Calculated properties

GGA-PBEsol predicts that a (11-20) slab of B2NP in P3m1, trigonal (4.3 Å film) has a valence band maximum below the vacuum level of 5.4 eV. revPBE predicts that a (11-20) slab of w-BN (10.2 Å film) has an E_vac − E_CBM of 2.5 eV. Measurements on BN (cubic, F-43m) find an electron affinity of -0.3 eV. GGA-PBE gives a substitutional Hf impurity at the Zr site in TiZrSi4 in F222, orthorhombic (16.7% Hf) a cell parameter a of 4.961 angstrom, a unit-cell edge length b of 8.494 angstrom, a c of 8.799 angstrom, an average nearest-neighbor distance at the 10-coordinate dopant site of 2.762 angstrom and a relative change in mean atomic volume of -0.328 %. vdW-DF-cx gives MoTiSSe3 in P3m1, trigonal a density of states N(E) averaged over approximately E_F ± 0.4 eV of 0.259 states/eV per atom. PBE+D3(BJ) predicts that In4AsP3 in P-43m has a ΔH_f of -0.2 eV per atom. GGA-PBEsol predicts that the (010) surface of HfTiO4 in P21/m (3.8 Å film) has a mean NN distance of 1.855 angstrom, a slab thickness between the outermost nuclei of 2.484 angstrom and a smallest interatomic separation of 1.803 angstrom. RPBE gives a substitutional Pb impurity at the La site in CuLaOSe in P4/nmm, tetragonal (1 in 8) a calculated max. energy gap near E_F of 1.955 eV and a calculated ε(lowest unoccupied) − ε(highest occupied) of 0.000 eV. Experimentally, undoped CuLaOSe (P4/nmm) has a band gap of 2.8 eV (direct). MACE-MPA-0+D3(BJ) (machine-learned potential) gives a neutral S vacancy defect in Bi2O2S in I4/mmm, tetragonal (25-atom cell, from the pure elements) a formation energy of 2.5 eV. GGA-PBEsol predicts that the (11-20) surface of CdMnS2 in R3m (6.1 Å film) (remark: not the ground state) has a highest spin moment of any atom of 4.175 Bohr magnetons. DFT-LDA predicts that a (111) slab of purple plague (Al2Au) (10.4 Å film) has a density of states N(E) averaged over approximately E_F ± 0.2 eV of 0.550 states/eV per atom. GGA-PBEsol gives a (11-20) slab of TaTiC2 in R-3m, rhombohedral (7.7 Å film) a surface formation energy of 3.8 J/m2. GGA-PBE predicts that a (001) slab of AlSc2N3 in Immm, orthorhombic (13.9 Å film) has a mean NN distance of 2.108 angstrom, a slab thickness between the outermost nuclei of 12.09 angstrom and a smallest interatomic separation of 1.978 angstrom. PBE+D3(BJ) gives an atomically thin sheet of GaInSSe in R3m, rhombohedral (1 layer) an energy of cleavage of 0.3 J/m2. GGA-PBE gives a neutral F vacancy defect in InHF2 in P4/mmm, tetragonal (32-atom cell, from the pure elements) a formation energy of 3.6 eV. rev-vdW-DF2 gives an atomically thin sheet of GeC in P-6m2, hexagonal (1 layer) an energy of cleavage of 0.3 J/m2. r2SCAN+D3(BJ) gives an atomically thin sheet of β-PbO in Pbcm, orthorhombic (2 layers) a valence band maximum below the vacuum level of 5.0 eV. GGA-PBE predicts that the (100) surface of LaNiGa2 in Cmmm (10.7 Å film) has a density of states N(E) averaged over approximately E_F ± 0.2 eV of 0.932 states/eV per atom. HSE06@PBE gives Si2CO6 in C222, orthorhombic a calculated band gap of 7.9 eV. SevenNet-0 (machine-learned potential) predicts that SnPb3S4 in Cmmm, orthorhombic has a ΔH_f of -0.5 eV per atom. PET-OMAD-S (machine-learned potential) gives In4Ga2Al3Sb3As6 in Cm an average volume per atom of 27 Å^3/atom. GGA-PBE gives a substitutional W impurity at the Ti site in C54-TiSi2 (1 in 12) a density of states N(E) averaged over approximately E_F ± 0.4 eV of 0.327 states/eV per atom. r2SCAN+D3(BJ) gives TiZrSr2O6 in I4/m, tetragonal (remark: doubtful: it includes the strain energy of another functional's geometry) a ΔH_f of -3.6 eV per atom. r2SCAN+rVV10 predicts that a sheet of BiSbSeTe2 in C2/m (3 layers) has a valence band maximum below the vacuum level of 4.9 eV. HSE06@PBE gives the (10-10) surface of wurtzite AlP in P63mc (13.3 Å film) a valence band maximum below the vacuum level of 6.1 eV. GGA-PBEsol gives Bi2NiPd in P-3m1, trigonal a compression modulus of 102 GPa. GGA-PBE gives a neutral C interstitial in wurtzite ZnSe in P63mc (36-atom cell) a greatest distance moved by any host atom of 1.090 angstrom. MACE-MPA-0 (machine-learned potential) predicts that NbTaY2O8 in P2, monoclinic has an average volume per atom of 13 Å^3/atom. GGA-PBEsol predicts that a substitutional Mg impurity at the Ga site in calcite-type GaBO3 (1 in 8) has a highest spin moment of any atom of 0.051 Bohr magnetons. DFT-LDA predicts that a (110) slab of AlNiMnSi in F-43m, cubic (4.0 Å film) has a total magnetic moment per atom of 0.8 μB per atom. MACE-MPA-0 (machine-learned potential) predicts that AlIn2PAs2 in P3m1, trigonal (remark: without LO-TO splitting) has a highest Γ-point phonon frequency of 337 cm^-1. r²SCAN gives W2Ta2SeSTe6 in Pm a density of states N(E) averaged over approximately E_F ± 0.4 eV of 0.382 states/eV per atom. PBE+D3(BJ) predicts that a substitutional P impurity at the Te site (next to 3 W) in MoWS2Te2 in P3m1, trigonal (1 in 8) has an energy of substitution of 0.1 eV.